Simulation summary

| Formula | Space group | System | Functional | Remark | Substitution energy [eV] |
|---|---|---|---|---|---|
| palladium ditelluride | P-3m1 | Ag on the Pd site, 1 out of 9 | DFT-HSE06 | - | 1.44 |
| Hf2S4TaTe2 | P3m1 | Sb on the Te site (next to 3 Ta), 1 out of 8 | rVV10 | doubtful | 0.71 |
| AgTe3I | Pmna | S substituting for Te (3-fold site), 1 in 24 | PET-OMAD-S (machine-learned potential) | - | 0.02 |
| Ag4GeSb3Te8 | R-3m | P on the Te site (next to 3 Ag and 3 Sb), 1 out of 16 | DFT-r2SCAN | - | 0.70 |
| Li4SSe | P4/mmm | Cl on the S site, 1 out of 4 | DFT-r2SCAN | - | 1.79 |
| Ag2Cu7 | R-3 | Pd on the Cu site (next to 6 Ag and 6 Cu), 1 out of 28 | PET-OMAD-S (machine-learned potential) | - | -0.31 |
| As2BGa | P3m1 | Zn on the Ga site, 1 out of 9 | DFT-HSE06 | doubtful | 0.40 |
| CGaHfTa | P-3m1 | In on the Ga site, 1 out of 8 | PET-OMat-S (machine-learned potential) | - | 0.57 |
| Co2Cu3Ti3 | P-62m | Pd on the Cu site, 1 out of 9 | DFT (LDA) | doubtful: it includes the strain energy of another functional's geometry | -0.95 |
| beta-Li3PO4 | Pmn21 | N substituting for O (site 3 of 3), 1 in 16 | LAK | doubtful: it includes the strain energy of another functional's geometry | 5.49 |
| MgZrAuAg | F-43m | Ta substituting for Zr, 1 in 8 | PET-OMat-S (machine-learned potential) | - | 1.68 |
| La2Rh4NiAs3 | C222 | Pb substituting for As (4-fold site), 1 in 9 | DFT-r2SCAN | - | 2.05 |
| Si6Sr | Cmcm | Al on the Si site (site 2 of 3), 1 out of 36 | DFT-HSE06 | doubtful: it includes the strain energy of another functional's geometry | -0.35 |
| Au12Pd3V | P4/mmm | Co on the Pd site (site 2 of 2), 1 out of 6 | DFT-PBEsol | - | 1.45 |
| Al3Sc2Zn | R-3m | Nb on the Sc site, 1 out of 8 | r2SCAN+SOC | doubtful: it includes the strain energy of another functional's geometry | 0.58 |
| CoNi3Pt4Si8 | Pm | Fe on the Pt site (site 1 of 4), 1 out of 8 | r2SCAN+rVV10 | doubtful: it includes the strain energy of another functional's geometry | 1.04 |
| Ba2Li2S5Zr | C2/m | Ni on the Li site, 1 out of 6 | DFT-PBEsol | - | 1.98 |
| As2GaIn3Sb2 | Pmm2 | Pb on the In site (site 2 of 2), 1 out of 12 | PET-OMat-S (machine-learned potential) | - | 0.77 |
| Cs2Sb2Sn | C2/c | Se on the Sb site, 1 out of 12 | r2SCAN+rVV10 | doubtful: it includes the strain energy of another functional's geometry | -0.76 |
| Al3N7Sc4 | C2/m | Cd on the Al site (site 1 of 2), 1 out of 9 | SevenNet-0 (machine-learned potential) | - | 4.26 |
| blue gold (AuIn2) | - | W on the Au site, 1 out of 8 | DFT-r2SCAN | - | 3.28 |
| Zn7S4Se3 | R3 | P substituting for Se, 1 in 6 | r2SCAN+SOC | - | 2.30 |
| InPd5Se | P4/mmm | S on the Se site, 1 out of 4 | PET-OMat-S (machine-learned potential) | - | 0.10 |
| In3GaTeSe3 | Cm | Bi substituting for Te (next to 3 In), 1 in 6 | SOGGA11 | doubtful: it includes the strain energy of another functional's geometry | 1.24 |